monoclinic Ba$_{2}$Br$_{8}$CsY [P2/m] by r²SCAN+rVV10 => average QTAIM atomic volume of Cs 38.0 Å³, average QTAIM atomic volume of Ba 29.0 Å³, average QTAIM atomic volume of Y 15.0 Å³, average QTAIM atomic volume of Br 40.6 Å³
rhombohedral Ag$_{12}$Ga$_{6}$Sn [R$\bar{3}$] by r2SCAN => average QTAIM atomic volume of Ag 17.8 Å³, average QTAIM atomic volume of Ga 16.2 Å³, average QTAIM atomic volume of Sn 20.1 Å³
monoclinic Cs$_{3}$Se$_{6}$TlU$_{2}$ [C2/m] by r²SCAN+rVV10 => average QTAIM atomic volume of Cs 38.8 Å³, average QTAIM atomic volume of Tl 32.2 Å³, average QTAIM atomic volume of U 21.6 Å³, average QTAIM atomic volume of Se 37.3 Å³
triclinic FSe$_{2}$ [P1] by r²SCAN+rVV10 => average QTAIM atomic volume of Se 23.3 Å³, average QTAIM atomic volume of F 14.6 Å³
monoclinic Ge$_{4}$Sc$_{5}$ [C2/m] by r2SCAN => average QTAIM atomic volume of Sc 12.8 Å³, average QTAIM atomic volume of Ge 28.3 Å³
CrTiN [P4/nmm] by r2SCAN => average QTAIM atomic volume of Cr 13.2 Å³, average QTAIM atomic volume of Ti 8.2 Å³, average QTAIM atomic volume of N 10.8 Å³
monoclinic Ba$_{2}$IN$_{2}$ [C2/c] by r²SCAN+rVV10 => average QTAIM atomic volume of Ba 27.5 Å³, average QTAIM atomic volume of N 15.7 Å³, average QTAIM atomic volume of I 47.3 Å³
tetragonal Ni$_{3}$RuSc$_{4}$ [P4/mmm] by r2SCAN => average QTAIM atomic volume of Sc 10.6 Å³, average QTAIM atomic volume of Ni 20.3 Å³, average QTAIM atomic volume of Ru 22.9 Å³
BaCu2SbAs [P4/nmm] by r2SCAN => average QTAIM atomic volume of Ba 25.0 Å³, average QTAIM atomic volume of Cu 15.6 Å³, average QTAIM atomic volume of Sb 30.0 Å³, average QTAIM atomic volume of As 23.0 Å³
orthorhombic AuIn$_{2}$Mg$_{5}$ [Pbam] by r2SCAN => average QTAIM atomic volume of Mg 7.7 Å³, average QTAIM atomic volume of Au 42.4 Å³, average QTAIM atomic volume of In 44.3 Å³
trigonal BaPdPt$_{2}$Si$_{2}$ [P$\bar{3}$m1] by r2SCAN => average QTAIM atomic volume of Ba 26.7 Å³, average QTAIM atomic volume of Pd 15.3 Å³, average QTAIM atomic volume of Pt 24.8 Å³, average QTAIM atomic volume of Si 13.3 Å³
monoclinic Ba$_{2}$Ir$_{3}$O$_{12}$Sn [C2] by r2SCAN => average QTAIM atomic volume of Ba 28.0 Å³, average QTAIM atomic volume of Sn 10.2 Å³, average QTAIM atomic volume of Ir 11.0 Å³, average QTAIM atomic volume of O 13.3 Å³
Ba6As2NBr3 [C2/m] by r²SCAN+rVV10 => average QTAIM atomic volume of Ba 29.5 Å³, average QTAIM atomic volume of As 44.8 Å³, average QTAIM atomic volume of N 23.9 Å³, average QTAIM atomic volume of Br 43.1 Å³
monoclinic CdKNaO$_{2}$ [C2/m] by r2SCAN => average QTAIM atomic volume of K 20.4 Å³, average QTAIM atomic volume of Na 8.5 Å³, average QTAIM atomic volume of Cd 23.9 Å³, average QTAIM atomic volume of O 18.3 Å³
orthorhombic CuPtSr$_{2}$ [Amm2] by r2SCAN => average QTAIM atomic volume of Sr 21.5 Å³, average QTAIM atomic volume of Pt 37.2 Å³, average QTAIM atomic volume of Cu 28.1 Å³
triclinic C$_{14}$H$_{28}$Co$_{3}$N$_{6}$O$_{20}$P$_{4}$ [P$\bar{1}$] by r²SCAN+rVV10 => average QTAIM atomic volume of N 12.8 Å³, average QTAIM atomic volume of H 3.9 Å³, average QTAIM atomic volume of Co 9.3 Å³, average QTAIM atomic volume of C 8.8 Å³, average QTAIM atomic volume of P 3.4 Å³, average QTAIM atomic volume of O 15.8 Å³